First-principles data

At the ωB97M-V/SMD//B3LYP-D4 level, the first transition state in the aqueous cleavage of the Si-C bond of Si(OH)F2-CH3 (a cluster model of a low-k organosilicate) by NH2O⁻ (3 further explicit waters, etchant at 1 mol/L, associative path; at this point: 2 Si-O bonds form and H transfer) shows a Si-C Wiberg bond order (bond to the leaving group) of 0.75, an intrinsic atomic orbital charge on the central Si of 1.83 e and an intrinsic atomic orbital charge on the leaving C of -0.93 e. At the PBE0-D3(BJ)//ωB97X-D3(BJ) level, the gas-phase formation of AlH2(CH3) and SiH3CH3 from AlH(CH3)2 and SiH4 via ligand exchange (remark: not checked against measurements) shows a reaction enthalpy at 298 K of 3.2 kJ/mol. At the binary-encounter-Bethe (BEB) theory on G0W0 levels//ωB97X-D3(BJ) level, gaseous SiMeCl (name: chloro(methyl)silicon) (remark: not checked against measurements) shows an electron energy at the peak of the ionization cross section of 64 eV. At the r2SCAN+rVV10 level, the band of the skeletal bend at C bonded to Mo and O (mixed with the skeletal bend at Mo bonded to five C and N; one mode per cell) at the reacting site after the step Mo(CO)6 → Mo(CO)5* + CO on (0001) face of beta-Si3N4 carrying 6.0 NH2 sites and 6.0 NH sites per nm² (1.5 nm² cell) (remark: not checked against measurements; the product may have lower forms) shows an infrared intensity (per cell, field normal to the surface) of 0.0 km/mol. At the r2SCAN level, the (Y_Al–N_i) defect complex in wurtzite AlN (P63mc) (charge +3, C1 symmetry, local vibrational mode: the 2nd highest of 2) (remark: the structure may be metastable in r2SCAN) shows a share of the mode's kinetic energy (on the defect's N) of 0.55, a share of the mode's kinetic energy (on an N 1.42 Å from the defect's N) of 0.19, a share of the mode's kinetic energy (on an N 1.25 Å from the defect's N) of 0.17, a share of the mode's kinetic energy (on an Al 1.89 Å from the defect's N) of 0.03 and an angle of the motion from the c axis (for the defect's N) of 7 degrees. According to r2SCAN, the point defect N_i in NbC (Fm-3m) (another low site, N takes a site of C and pushes that atom out, N next to 6 Nb and 1 C, host C displaced off the lattice sites, 0.21 Å from the nearest ideal C site) has a Bader charge of N of -1.65 e and a Bader volume of N of 11.1 Å³. At the PBEsol ΔSCF on r2SCAN+rVV10 geometries level, a Si atom (in Cl3Si; bonded to 3 Cl, and to O of the surface) of reacted SiCl4 (split into Cl3Si (on O) and CH3Cl (with CH3 from the slab, with no bond to the surface)) on (101) face of alpha-cristobalite (SiO2) bearing 4.9 OCH3 groups per square nanometer (coverage 0.61 per nm²) (remark: its lab check passed, but had no case like this; other products may be lower) shows a core-level Si 2p3/2 binding energy (from the vacuum level of the adsorbate-free surface, calibrated to one measured line) of 108.36 eV and a core-level Si 2p3/2 binding-energy shift (relative to the substrate's own line) of 0.97 eV. According to r2SCAN ΔSCF on HSE06 geometries, an O atom (bonded to 2 Si at 1.61 to 1.65 Å with an angle of 148°; 2.2 Å from the defect's centre; 1.1 Å into the amorphous SiO2 from the Si/SiO2 interface at the channel's upper face) at an O vacancy (charge 0; 0.1 Å into the amorphous SiO2 from the Si/SiO2 interface at the channel's upper face) in a stack of (001) silicon with Hf0.5Zr0.5O2 over an interlayer of SiO2 (remark: atoms' shifts narrowly missed their lab check; one small model of the interface) has a core-level O 1s binding-energy shift (relative to the mean line inside the amorphous SiO2 on the channel's upper face without the defect) of -0.62 eV. At the r2SCAN level, C on N's site in a stack of amorphous Al2O3 between TiN(001) electrodes with 5.2 more O per nm² (in the electrode's outer plane at interface 1, at a site bonded to 5 Ti, 8.6×10¹³ per cm²) (remark: one site in one model) shows a length of the C atom's shortest bond, to Ti of 2.070 Å and a Bader charge of the C atom of -1.74 e. According to HSE06, the (Hf_Al–V_Al) defect complex in α-Al2O3 (charge +1, spin 3/2, about C1 symmetry, nucleus: Hf with 6 O at 1.92 to 2.25 Å, part of the defect, 4.34 Å from the atom with the most spin) (remark: the ground state is unsure; the isotropic part lacks core polarization) has an isotropic ¹⁷⁷Hf hyperfine coupling a of -0.47 MHz and an axial ¹⁷⁷Hf hyperfine coupling b (A∥ = a + 2b) of 0.06 MHz. At the r2SCAN level, an ordered alloy with Hf on 1 of 16 Mo sites in Mo (Im-3m) (neutral Mo15Hf cell of symmetry Pm-3m, in tension along [100], other stresses relaxed) shows a true tensile stress (at 1% tensile strain) of 3.70 GPa, a true tensile stress (at 2.5% tensile strain) of 8.91 GPa, a true tensile stress (at 5% tensile strain) of 16.6 GPa, a true tensile stress (at 7.5% tensile strain) of 22.9 GPa, a true tensile stress (at 10% tensile strain) of 27.4 GPa and a true tensile stress (at 12.5% tensile strain) of 29.2 GPa. According to RPBE//rev-vdW-DF2, the reaction Hf(CH3O)(MeCp)2(CH3)(NH3)* → Hf(CH3O)(MeCp)2(CH3)(NH2)* + H* on Hf/N-terminated HfN(100) (remark: this method puts whole depositions too far uphill) has a reaction energy (each species adsorbed separately) of -1.22 eV. According to PBEsol on HSE06 geometries, Ca on Hf's site next to N on O's site in monoclinic HfO2 (P21/c) (charge +2, spin 1/2, on the O site with 3 Hf at a mean 2.08 Å, about C1 symmetry, nucleus: N with 2 O at 1.35 to 1.36 Å, 2 Hf at 2.38 to 2.60 Å and 1 Ca at 2.49 Å, part of the defect and with the most spin) has an isotropic ¹⁴N hyperfine coupling a of 25.0 MHz, an axial ¹⁴N hyperfine coupling b (A∥ = a + 2b) of 33.4 MHz, a quadrupole coupling eQVzz/h of ¹⁴N of 4.83 MHz and a net spin on the atom (in its Voronoi cell) of 0.552 electrons. At the B3LYP-D4/C-PCM with no outer waters level, aqueous [TiF(OH)2(H2O)3] (octahedral, doublet) shows a bond length from Ti to F of 1.909 Å, a shortest bond length from Ti to hydroxide of 1.929 Å, a longest bond length from Ti to hydroxide of 1.950 Å, a shortest bond length from Ti to water of 2.168 Å and a longest bond length from Ti to water of 2.355 Å. At the PBE0-D3(BJ) on r2SCAN+rVV10 geometries level, the reaction Si-H + H2S → Si-SH + H2 of one molecule with one Si-H bond in silicon (amorphous, hydrogenated, 10 at.% H, cell formula H12Si108) (at one 1.49 Å bond picked for a low transition state, with the attacked Si bonded to 1 H and 3 Si, and the leaving H to 1 Si) (remark: a learned potential made the glass) shows a theoretical gap of the cell at Γ (before the molecule comes) of 2.33 eV, a theoretical gap of the cell at Γ (with the molecule beside it, before it reacts) of 2.33 eV, a theoretical gap of the cell at Γ (at the transition state) of 1.88 eV and a theoretical gap of the cell at Γ (in the product) of 2.29 eV. According to LAK on r2SCAN geometries, an In atom (bonded to 6 O; 2.80 Å from the defect) at interstitial H (charge -1; as a hydroxyl; nearest metals In at 2.6 Å, In at 2.8 Å, In at 2.8 Å, In at 2.8 Å and In at 2.8 Å) in amorphous InZnO_x (In/Zn = 5/1) (remark: such values missed their lab check, which had only other elements; a learned potential made the glass; it may ionize in a larger cell; metals trap two of the electrons, and in HSE06 such forms are almost never as stable as charge +1; includes a lasting rearrangement of the glass) has a quadrupole coupling C_Q of ¹¹⁵In of 227 MHz. According to r2SCAN, the fcc Cu Σ17(410)[001] STGB with a solute Ta atom (one solute atom per 0.79 nm²) (remark: not checked against measurements) has a free-surface segregation energy from a substitutional site in bulk Cu (negative if bound) (solute left where the cleavage finds it) of 0.56 eV. According to HSE06 on r2SCAN geometries, an O atom (bonded to 4 In at 2.08 to 2.43 Å) in non-crystalline In–Ga–Zn oxide with [In]:[Ga]:[Zn] = 2:3:1 (defect-free, quenched sample 5) (remark: such values missed their lab check; a learned potential made the glass) has a quadrupole coupling C_Q of ¹⁷O of 2.95 MHz. According to PBEsol on HSE06 geometries, the point defect Co_B in BN (F-43m) (charge +1, spin 1/2, about Cs symmetry, nucleus: N with 4 B at 1.54 to 1.57 Å, 3.97 Å from the atom with the most spin) has an isotropic ¹⁴N hyperfine coupling a of 4.68 MHz, an axial ¹⁴N hyperfine coupling b (A∥ = a + 2b) of 1.15 MHz, a quadrupole coupling eQVzz/h of ¹⁴N of -0.26 MHz and a net spin on the atom (in its Voronoi cell) of 0.018 electrons. According to r2SCAN, a normal Al–O bond near the Al2O3/In0.5Ga0.5As interface on the (110) face (1.8 Å into the amorphous Al2O3 from interface 1, the upper (110) face of In0.5Ga0.5As against Al2O3, total charge 0, reaction: Al-O + H2 → Al-H + H-O) (remark: one path at one site in one model; may include a change elsewhere in the stack; not checked against measurements) has a forward barrier of 0.81 eV, a reverse barrier of 0.05 eV and a reaction energy (final less initial state) of 0.76 eV. According to CCSD(T)//ωB97X-D3(BJ), the formation of RuH(SiH3)(tmm)(CO)2 from Ru(tmm)(CO)2 and SiH4 via gas-phase oxidative addition (tmm: trimethylenemethane) (remark: the same calculation in ωB97M-V missed its lab check on transition metals' reaction enthalpies; a species has a lower, rearranged form; the bond is only partly broken in the product) has a reaction enthalpy at 298 K of -117.6 kJ/mol. At the r2SCAN level, an In atom (bonded to 7 O; to 6 O without the defect; 2.78 Å from the defect) at interstitial H (charge -1; as a hydroxyl; nearest metals In at 2.6 Å, In at 2.8 Å, In at 2.8 Å, In at 2.8 Å and Ga at 2.8 Å) in amorphous InGaO_x (In/Ga = 2/1) (remark: not checked against measurements; a learned potential made the glass; metals trap two of the electrons, and in HSE06 such forms are almost never as stable as charge +1; includes a lasting rearrangement of the glass; without the cell's charged background, about 0.2 eV higher per unit of positive charge; with the core hole its sign may differ) shows an initial-state In 1s binding-energy shift (relative to its element's mean in the defect-free film) of -0.11 eV and an initial-state In 1s binding-energy shift (relative to the same atom without the defect) of 0.15 eV. According to HSE06-D3(BJ)//r2SCAN+rVV10, the ligand transfer F* + AlCl3 → Cl* + AlFCl2, which hands Cl to a top Hf atom (originally bonded to 6 F) on HfF4(100) (1.52 nm² cell) (remark: r2SCAN+rVV10 missed its lab check on barriers; a more strongly bound state lies off this path) has an overall barrier (largest rise from any state to a later one, desorption included) of 1.90 eV. At the ωB97X-D3(BJ) level, the gas-phase proton-transfer reaction YCl3 + N2H4 → Y(NH2NH)Cl2 + HCl shows a reaction entropy at 298 K and 1 bar of -11.6 J/(mol K) and a zero-point contribution to the reaction enthalpy of -12.7 kJ/mol. According to r2SCAN, C trapped at a vacancy of Al in TiAlN2 (I41/amd) (C next to 1 N, host N displaced off the lattice sites) (remark: rough, from a coarse k-mesh) has a relaxation volume of 8.5 Å³. According to DD-r2SCAN, the point defect Ag_Sn in rutile SnO2 (P42/mnm) (net spin 1 μB at charge 0 and 2 μB at charge -1) (remark: such values missed their lab check) has a vertical emission energy if radiative (electron capture at charge 0) of 1.31 eV, a vertical photoionization energy (electron release from charge -1) of 3.07 eV, a vertical emission energy if radiative (hole capture at charge -1) of 0.92 eV and a vertical photoionization energy (hole release from charge 0) of 2.68 eV. At the r2SCAN on HSE06 geometries level, the (Cl_O–Ta_Zr) defect complex in monoclinic ZrO2 (charge +1, spin 1/2, on the O site with 3 Zr at a mean 2.09 Å, about C1 symmetry, nucleus: O with 2 Zr at 2.08 to 2.11 Å and 1 Ta at 2.10 Å, 2.1 Å from the atom with the most spin) shows a quadrupole coupling eQVzz/h of ¹⁷O of -2.33 MHz and a net spin on the atom (in its Voronoi cell) of 0.048 electrons. At the HSE06 (partly with r2SCAN force constants) + T-matrix and Boltzmann transport level, the point defect Co_C in zinc-blende SiC (charge +2, 1 unpaired electron, Co relaxed off the site, like an interstitial beside a vacancy, no free-carrier scattering, 1e20 defects/cm³) (remark: the same calculation in r2SCAN missed its lab check on dopants that give free carriers; the defect's scattering is probably a little low; leaves out scattering by the defect's spin or reorientation; may not be converged in the phonon mesh; from a small supercell, whose images affect the defect strongly; rough, as a distortion around the defect is nearly unstable) shows a lattice thermal conductivity at 300 K (with only the defect's force-constant change) of 167 W/(m K). At the LAK on r2SCAN geometries level, a Ga atom (bonded to 5 O; 3.13 Å from the defect) at interstitial H (charge -1; as H on metal; nearest metals Ga at 1.6 Å, Zn at 2.1 Å, Ga at 2.3 Å, Ga at 2.9 Å and Ga at 3.1 Å) in amorphous GaZnO_x (Ga/Zn = 2/1) (remark: such values missed their lab check; a learned potential made the glass; usually not the lowest form at this charge; includes a lasting rearrangement of the glass; the sign means little, as η is near 1) shows a quadrupole coupling C_Q of ⁷¹Ga of -24.2 MHz. At the HSE06 on r2SCAN+rVV10 geometries level, wz-ZnS with a cation-site Ca concentration of 25% (stress-free, one quasi-random Zn36Ca12S48 cell) (remark: this method missed its lab check) shows a theoretical band gap (counting any defect levels) of 3.45 eV. According to ωB97M-V/SMD//B3LYP-D4, the H2SO4-facilitated splitting of the Si–N linkage of Si(NH2)2(OH)-NHSiH3 (a molecular model of silicon nitride) by water in aqueous media (3 further explicit waters, etchant at 1 mol/L, its parts already together, associative path) (remark: this method missed its lab check) has an electronic energy of the fourth intermediate relative to the separated reactants (adduct) of -142.0 kJ/mol. At the r2SCAN level, the (Ta_Hf–Y_Zr) defect complex in ordered Hf0.5Zr0.5O2 (Pc) (an ordered alloy, in its lowest form at each charge) (remark: not checked against measurements) shows a lowest principal value of the elastic dipole (positive if it expands the crystal) (charge 0) of 2.3 eV, a middle principal value of the elastic dipole (positive if it expands the crystal) (charge 0) of 3.2 eV and a highest principal value of the elastic dipole (positive if it expands the crystal) (charge 0) of 7.0 eV.